{"compound": "Ti6AgSn intermetallic", "space_group": "P-6m2", "method": "DFT (r2SCAN)", "electronic density of states at the Fermi level N(EF) [per eV per atom]": 0.59}